We ran GGA-PBEsol on GeSi11 (space group Pmm2) (+3% uniaxial strain along [010], other dimensions held) and found that its lowest optical phonon frequency at Γ (imaginary shown as negative) is 92.35 cm^-1. When Cs₄AgInH₈ (space group Cmmm) is calculated with PET-OMAD-S (machine-learned potential), the enthalpy of formation is -0.03 eV atom⁻¹. When La₂FeAlO₆ (space group R-3) (+1.6% biaxial strain in the (0001) plane) is calculated with GGA-PBEsol (remark: doubtful: the cells may be in different spin or electronic states, so their differences needn't come from the stated change), the electronic density of states near the Fermi level (within about 0.2 eV) is 0.780 states/eV per atom, the spin polarization near the Fermi level is -28.86 %, the maximum local spin moment is 2.490 μ_B, the strain energy Es is 33.28 meV per atom and the direction-averaged in-plane stress σip (positive for tension) is 1.697 GPa. We ran GGA-PBE on CaCdAsCl (space group P-6m2) and found that its calculated band gap is 0.00 eV. We ran BLYP on half-Heusler YPdBi (space group F-43m) and found that its lowest optical phonon frequency at Γ (imaginary shown as negative) is 115.6 cm^-1. When WMo₂ (space group P-3m1) is calculated with r²SCAN, the electronic density of states near the Fermi level (within about 0.2 eV) is 0.492 states/eV per atom. We ran r²SCAN on WMoN₂ (space group P-3m1) (+1% biaxial strain in the (0001) plane) and found that its electronic density of states near the Fermi level (within about 0.2 eV) is 0.434 states/eV per atom and its Fermi velocity averaged over the Fermi surface is 7.371 10⁵ m/s. When MoW₃S₈ (space group Imm2) (-2% biaxial strain in the (010) plane) is calculated with PBE+D3(BJ), the V/N is 16.8 Å³/atom. We ran GGA-PBE on Pb3HfTi2O9 (space group P-3m1) and found that its conduction-band effective mass is 0.70 mₑ. When BaCu₃O₄ (space group Cmmm) (+2% biaxial strain in the (001) plane) is calculated with PET-OMat-S (machine-learned potential), the strain energy Es is 11.35 meV per atom and the direction-averaged in-plane stress σip (positive for tension) is 5.684 GPa. We ran PET-MAD-S 1.6+D3(BJ) (machine-learned potential) on HfZr₂S₆ (space group P-3m1) and found that its lowest optical phonon frequency at Γ (imaginary shown as negative) is 22.05 cm^-1. We ran GGA-PBE on MgCdTi₂O₆ (space group R3) (+2.4% uniaxial strain along [1-100]) (remark: doubtful) and found that its conduction-band effective mass is 2.56 mₑ.